Within r²SCAN, Hf2PtSi2 (space group P4/mbm) is found to have a volume per atom of 16.3 Å³/atom.
Within r2SCAN+rVV10 shifted to the HSE06 gap, BaLaMnTe₄ (space group P2₁/m, no. 11) is found to have a lowest photon energy with direct absorption coefficient α_dir ≥ 10 μm⁻¹ of 0.78 eV and an ideal solar cell efficiency for a 0.5 μm thick absorber with direct absorption only of 25.0 %.